DFT results

- amorphous Si2N2O with 1.7 NH2, 3.4 OH and 3.4 NH per nm², etch step (*NH)2(*O)SiF + HF(g) + NH3(g) → (*NH)(*O)SiF2 + *NH2 + NH3(g) (HF breaking the Si-N back bond, with NH3 as the proton's relay), at the Si that starts bonded to F at 1.59, O at 1.64, N at 1.69 and N at 1.71 Å, whose 1.71 Å bond breaks, 1.18 nm² cell: r2SCAN+rVV10 (remark: a proton is already shared or passed in the adsorbed state; one patch of a glass that a learned potential made; one site of one small amorphous model; the surface is metastable, as it has a lower form) zero-point vibrational energy (ZPVE) correction to the barrier height from the adsorbed state 0.03 eV, zero-point correction ΔE_ZPE to the adsorption energy of the co-adsorbed reactant pair 0.13 eV
- α-cristobalite SiO2(101) with 4.9 single silanols per nm², reaction O-Cu(acac)* + H2O → O-Cu(OH)* + Hacac (co-reactant's ligand exchange; following O-H* + Cu(acac)2 → O-Cu(acac)* + Hacac; the grafted Cu is bonded to one O of the surface), 1.63 nm² cell: r2SCAN+rVV10 (remark: the saddle may be that of another motion) ZPE(TS) − ZPE(adsorbed state) -0.05 eV, ΔZPE of the transition state relative to the separated reactants 0.08 eV